r2SCAN run on CdMgS3Zn (Cm, no. 8), neutral magnesium-on-cadmium antisite, 36-site supercell finished: mean outward shift of the defect site's first shell of neighbours = -0.080 Å, largest shift of a host atom = 0.083 Å
r2SCAN run on AgPt9Ta2 (P4/mmm, no. 123), neutral vacant platinum site (site 1 of 4), 24-site supercell finished: mean outward shift of the defect site's first shell of neighbours = -0.002 Å, largest shift of a host atom = 0.032 Å
r2SCAN run on N6ScTi5 (C2/m, no. 12), neutral vacant nitrogen site (site 1 of 2), 36-site supercell finished: mean outward shift of the defect site's first shell of neighbours = 0.091 Å, largest shift of a host atom = 0.110 Å
r2SCAN run on HfTa5C6 (P-3m1), neutral Ta vacancy (site 2 of 3), 48-atom cell finished: mean outward shift of the defect site's first shell of neighbours = 0.051 Å, largest shift of a host atom = 0.099 Å
HSE06 run on Cd3Se2Te2Zn (Amm2, no. 38), neutral zinc-on-tellurium antisite, 32-site supercell finished: mean outward shift of the defect site's first shell of neighbours = -0.006 Å, largest shift of a host atom = 0.732 Å
r2SCAN run on TiWPt2Si4 (P4/mmm), neutral Ti-on-Pt antisite (next to 2 Pt, 8 Si and 4 W), 32-atom cell finished: mean outward shift of the defect site's first shell of neighbours = -0.019 Å, largest shift of a host atom = 0.282 Å
r2SCAN run on Ca3Ir2Si4 (C2/m, no. 12), neutral iridium-on-calcium antisite (15-fold site), 27-site supercell finished: mean outward shift of the defect site's first shell of neighbours = -0.015 Å, largest shift of a host atom = 0.208 Å
PBEsol run on CsMnCl3 (Pm-3m), neutral Cs vacancy, 40-atom cell finished: mean outward shift of the defect site's first shell of neighbours = 0.036 Å, largest shift of a host atom = 0.052 Å